First-principles data

Crystal; Symmetry; Case; Method; ΔE_sub [eV]
FeNi₄; No. 166; Co_Ni (next to 3 Fe and 9 Ni), 1 in 28; r²SCAN; 0.03
La₉In₃O₂; No. 164; Sn_In (site 2 of 2), 1 in 6; GGA-PBEsol; -0.66
BiSbAs₂; No. 160; Mg_Sb, 1 in 7; rVV10; -0.48
ditantalum silicide; No. 62; Co_Ta (10-fold site), 1 in 16; r²SCAN; 1.09